First-principles data

According to r²SCAN, a Ca dopant on a Sr site (Ca_{Sr}) in SrNiSn3 in I4mm (on 1 of 5 sublattice sites) has a DOS near E_F (about ±0.4 eV) of 0.335 states/eV per atom. According to HSE06@PBE, an isolated sheet of arsenic triselenide in C2/m (1-layer-thick film) has a valence band maximum below the vacuum level of 5.34 eV. At the LDA level, Au substituting for Ir in RuIr2Si2 in P-3m1 (1 in 12) (remark: doubtful: it includes the strain energy of another functional's geometry) shows a substitutional energy of 0.67 eV. According to HSE, a Hg dopant on an Al site (Hg_{Al}) in Zr3AlC2 MAX phase in P6_3/mmc (on 1 of 6 sublattice sites) has a DOS near E_F (about ±0.4 eV) of 0.248 states/eV per atom.